Computed values

| compound | space group | case | functional | remark | result |
|---|---|---|---|---|---|
| CrCu3Se4 | P-43m | Fe-on-Cr substitution, 1 in 4 | r2SCAN+rVV10 | - | DOS near EF (about ±0.4 eV) 0.423 states/eV per atom; spin polarization near EF 63.82 %; total spin magnetic moment of the cell 6.034 Bohr magnetons; largest atomic spin magnetic moment 3.170 Bohr magnetons |
| Ta3Ti2C5 | R-3m | neutral Ta-on-Ti antisite, 40-atom cell | HSE06 hybrid DFT | - | DOS near EF (about ±0.4 eV) 0.242 states/eV per atom |
| (11-20)-oriented ordered MnCoSi0.5Ge0.5 surface | P-6m2 | 4.0 Å film | HSE06 hybrid DFT | - | magnetic moment 1.9 Bohr magnetons per atom |
| PbI2 | - | Sn substituting for Pb in a sheet, 1 in 12 | HSE06 hybrid DFT | - | EA 3.7 eV |
| Ti5Te4 | I4/m | (101) surface, 13.8 Å film | r2SCAN meta-GGA | - | average nearest-neighbor distance ⟨dNN⟩ 2.723 angstrom; film thickness (nucleus to nucleus) 12.71 angstrom; separation of the closest pair of atoms 2.623 angstrom |
| KCaCl3 | Cmcm | neutral Cl monovacancy (site 1 of 2), 30-atom cell, from the pure elements | HSE06 hybrid DFT | doubtful: it includes the strain energy of another functional's geometry | E_form 4.6 eV |
| Sc3In2AlN6 | Pmm2 | neutral In monovacancy (site 1 of 2), 48-atom cell | r2SCAN meta-GGA | doubtful: the moment doesn't fit the electron count, so bands are partly filled on this k-mesh | total spin magnetic moment of the cell 1.285 Bohr magnetons; largest atomic spin magnetic moment 0.119 Bohr magnetons |
| TiAg4Al | Cmmm | - | EAM (force field) | - | max. Γ phonon freq. (computed cell) 218.6 cm-1 |
| ScRu2Ge2 | I4/mmm | Ga-on-Ge substitution, 10% Ga | DFT-LDA | - | DOS near EF (about ±0.4 eV) 0.579 states/eV per atom |
| NiAl5 | - | slab model of the (110) surface, about 8 Å thick, with Co for the outermost Al | PBEsol+SOC | - | magnetic moment 0.4 Bohr magnetons per atom |
| CrAg3S4 | I-42m | neutral S monovacancy, 32-atom cell | TASK | - | DOS near EF (about ±0.4 eV) 0.376 states/eV per atom; spin polarization near EF 60.68 %; total spin magnetic moment of the cell 5.569 Bohr magnetons; largest atomic spin magnetic moment 2.744 Bohr magnetons |
| Hf5CN4 | C2/m | (100) surface, 13.9 Å film | HSEsol | doubtful: it includes the strain energy of another functional's geometry | γ_surf 2.8 J m-2 |
| BaSr2IrO6 | C2/m | - | MACE-MPA-0 (machine-learned potential) | - | mean atomic volume 16 Å3/atom |
| VHf3TaS10 | P3m1 | - | r2SCAN meta-GGA | - | DOS near EF (about ±0.4 eV) 0.281 states/eV per atom; spin polarization near EF 49.08 %; largest atomic spin magnetic moment 1.287 Bohr magnetons |
| L12 TiAl3 | Pm-3m | Ir-on-Al substitution, 1 in 24 | DFT-LDA | doubtful: it includes the strain energy of another functional's geometry | substitution energy E_sub -2.1 eV |
| TaSb | P213 | - | HISS | - | theoretical band gap 0.0 eV |